PBEsol ΔSCF on r²SCAN+rVV10 geometries gives an O atom (in C9H21O3Ti; bonded to C and Ti, and to Zr of the surface) of the adsorbed product of the step O-H* + Ti(OiPr)4 → O-Ti(OiPr)3* + iPrOH on hydroxylated monoclinic ZrO2(001), with 7.5 bridging OH per nm² (coverage 0.93 per nm²) (remark: not checked against measurements; the product may have lower forms) an O 1s core-level shift (CLS) vs. O bonded to C and Ti in gas-phase Ti(OiPr)4 of -0.20 eV.

PBEsol on r²SCAN geometries gives Pd migration by the vacancy mechanism in RuAl (space group Pm-3m) (starting from Pd on Al's site and a vacancy of Al, whose lowest pair has Pd moved to Ru's site) (remark: the same calculation in r2SCAN missed its lab check; a structure wasn't relaxed in its final electronic state; a lower, disordered structure isn't counted; an upper bound; the vacancy wasn't relaxed in its final electronic state) an extrinsic diffusion activation energy (fixed vacancy concentration) of 2.98 eV.